beta-nickel monoaluminide(110) slab, 10.2 Å thick by r²SCAN (remark: doubtful: it includes the strain energy of another functional's geometry) → surface energy γ 1.8 J m-2
wurtzite indium antimonide(10$\bar{1}$0) slab, 8.1 Å thick by MACE-MPA-0 (machine-learned potential) → surface energy γ 0.4 J m-2
CuCo(11$\bar{2}$0) slab (#187), 7.4 Å thick by GGA-PBE (remark: doubtful: it includes the strain energy of another functional's geometry) → surface energy γ 2.4 J m-2
Ni$_{3}$GeSi$_{2}$(001) slab (#59), 4.8 Å thick by MACE-MPA-0 (machine-learned potential) → surface energy γ 1.4 J m-2